Simulation summary

HSE06 on r²SCAN+rVV10 geometries gives zincblende AlN with 50% In cation substitution (stress-free, one quasi-random Al24In24N48 cell) (remark: not checked against measurements) a ΔE vs. wurtzite (B4) of 20.0 meV per formula unit.

r²SCAN+rVV10//rev-vdW-DF2 gives the reaction Al(C2H5)3Cl* → Al(C2H5)2Cl* + C2H5* on Al/Sc-terminated Al3Sc(111) (remark: the same calculation in rev-vdW-DF2 missed its lab check) a forward activation barrier from the adsorbed reactant of 0.38 eV.

r²SCAN+rVV10 gives initially bare m-ZrO<sub>2</sub>(-111) after adsorption of 0.8 HF/nm² (1.33 nm² cell) a Bader charge state (average net charge) of newly added F attached to 1 Zr of -0.78 e and a d_F-Zr (avg.), added F bound to 1 Zr of 2.060 Å.

ωB97M-V//ωB97X-D3(BJ) predicts that the gas-phase dissociation InMe2(OAc) → InMe2 + OAc (remark: not checked against measurements) has a 0 K bond dissociation energy of 4.66 eV.

r2SCAN predicts that an O atom (bonded to 2 In and 1 Ga; 3.19 Å from the defect) at an O vacancy (charge +2; the missing O was bonded to 1 In, 1 Ga and 2 Zn; nearest metals Zn at 2.4 Å, In at 2.5 Å, Zn at 2.7 Å, Zn at 2.9 Å and Ga at 3.0 Å) in amorphous InGaZnO_x (In/Ga/Zn molar ratio 1/1/2) (remark: not checked against measurements; a learned potential made the glass; includes a lasting rearrangement of the glass; without the cell's charged background, about 0.2 eV higher per unit of positive charge; with the core hole its sign may differ) has an initial-state O 1s core-level binding energy shift relative to the O average in the defect-free film of -0.83 eV and a defect-induced initial-state shift in the O 1s binding energy of the same atom of 0.24 eV.

rev-vdW-DF2 predicts that HCHO adsorbed on NiAl(110) exposing both Al and Ni atoms (remark: this method missed its lab check on binding energies) has a ΔG of adsorption at 200 °C and a pressure of 10 Pa, harmonic adsorbate model of 0.10 eV, a ΔG of adsorption at 300 °C and a pressure of 10 Pa, harmonic adsorbate model of 0.37 eV and a ΔG of adsorption at 400 °C and a pressure of 10 Pa, harmonic adsorbate model of 0.63 eV.

RPBE//r²SCAN+rVV10 predicts that the reaction 1/2 Cl2(g) → Cl(surface) on Cu(111) slab, initially bare, with Cl surface coverage of 1.5 atoms per square nanometre (0.66 nm² cell) (remark: r2SCAN+rVV10 missed its lab check) has an average reaction energy from zero to this coverage of -1.46 eV.

r²SCAN+rVV10 predicts that the reaction HCl(g) → Cl(surface) + 1/2 H2(g) on Ir(111) slab, initially bare, with Cl surface coverage of 5.2 atoms per square nanometre (0.76 nm² cell) (remark: this method missed its lab check) has an average reaction energy from zero to this coverage of -1.00 eV.

PBEsol on rescaled r²SCAN geometries predicts that N trapped at a vacancy of Si in Ni3Si in Pm-3m (N next to 1 Si and 4 Ni) (remark: not checked against measurements) has a binding energy E<sub>b</sub> between the vacancy and the N interstitial (zero-point vibrations omitted, positive if binding is favourable) of 1.02 eV and an energy released when the vacancy captures an interstitial N atom (positive if exothermic, with r²SCAN zero-point correction) of 1.05 eV.

r²SCAN+rVV10 predicts that antipolar Pbca HfO<sub>2</sub> co-doped with 3.12% Y and 3.12% Sc on the cation sublattice and charge-compensated by 1.56% vacancies on the O sublattice (stress-free, one quasi-random Hf30YScO63 cell) has a CN_eff(Y) of 6.8, an average first-shell bond length of Y of 2.259 Å, a CN_eff(Hf) of 6.8, an average first-shell bond length of Hf of 2.131 Å, a CN_eff(Sc) of 5.9 and an average first-shell bond length of Sc of 2.117 Å.

DD-r²SCAN gives an Ir<sub>Si</sub> center in 4H-silicon carbide (on the hexagonal site of Si, net spin 0 μB at charge +1 and 1 μB at charge 0) (remark: such values missed their lab check) a free-to-bound emission linewidth at 0 K (electron capture in charge state +1) of 0.38 eV and a free-to-bound emission linewidth at 0 K (hole capture in charge state 0) of 0.38 eV.

HSE06 on r²SCAN+rVV10 geometries gives tetragonal P42/nmc Hf<sub>0.5</sub>Zr<sub>0.5</sub>O<sub>2</sub> with Sc substituting 6.25% of the cation sites and charge-compensating vacancies on 1.56% of the O sites (clamped to the polar phase's (111) plane at +1% biaxial strain, in its own lowest orientation, one quasi-random Hf15Zr15Sc2O63 cell) (remark: the same calculation in r2SCAN+rVV10 missed its lab check) an energy above the polar Pca2_1 film of 36.1 meV per formula unit.

scalar-relativistic ωB97M-V predicts that an isolated V⁰–Rb⁰ atom pair (lowest electronic state found, relative to the separate atoms) (remark: not checked against measurements) has an E<sub>int</sub> at R = 2 Å of 2.296 eV, an E<sub>int</sub> at R = 2.2 Å of 1.064 eV, an E<sub>int</sub> at R = 2.4 Å of 0.236 eV, an E<sub>int</sub> at R = 2.6 Å of -0.278 eV and an E<sub>int</sub> at R = 2.8 Å of -0.586 eV.

r²SCAN molecular dynamics predicts that the recoil ejection of Cl from the surface of H-passivated Si<sub>0.5</sub>Ge<sub>0.5</sub>(100)-2×1 (one H on every dimer atom) after an uptake of 4.9 HCl/nm² (kick along the outward normal to the Cl atom, which has 1 Cl-Si bond to the surface and is outermost, 1.22 nm² cell at 0 K, one trajectory after a recoil of 4.294 eV) has an atomic-sphere magnetic moment of the Cl at t = 10.64 fs of 0.00 μB, an atomic-sphere magnetic moment of the Cl at t = 23.37 fs of 0.00 μB, an atomic-sphere magnetic moment of the Cl at t = 38.77 fs of 0.00 μB, an atomic-sphere magnetic moment of the Cl at t = 80.57 fs of 0.07 μB and an atomic-sphere magnetic moment of the Cl at t = 131.17 fs of 0.08 μB.

HSE06 on r²SCAN geometries gives a Ga atom (bonded to 4 O; 3.16 Å from the defect) at an O vacancy (charge +2; the missing O was bonded to 2 In and 1 Ga; nearest metals In at 2.4 Å, Ga at 2.6 Å, Ga at 2.8 Å, In at 3.0 Å and Ga at 3.2 Å) in amorphous In-Ga-Zn oxide (In:Ga:Zn = 1:2:1) (remark: such values missed their lab check; a learned potential made the glass) a quadrupole interaction constant C_Q of the ⁷¹Ga nucleus of -9.8 MHz.

HSE06-D3(BJ)//r²SCAN+rVV10 gives the reaction H* + H* → H2(g) (recombinative desorption) at facing atoms of two dimer rows (Si-H and Si-H) on otherwise clean Si(001)-(2×1) surface (2.36 nm² cell) (remark: r2SCAN+rVV10 missed its lab check on barriers; a bare dimer is flat rather than buckled in some state; a spin crossing wasn't calculated; a state with two lone dangling bonds may have a lower, spin-polarized form; its electronic state is in doubt) an activation energy of 2.54 eV and an E<sub>b</sub>,rev referenced to the adsorbed products of 0.49 eV.